Calculated properties

SrCo2(PO4)2(010) slab [P-1], terminated by O over Co, from the bulk band edges; r²SCAN+U; ionization energy: 6.48 eV
Ge1.5Si1.5N4 [P63/m], random alloy; HSE06 hybrid DFT; calculated band gap: 4.86 eV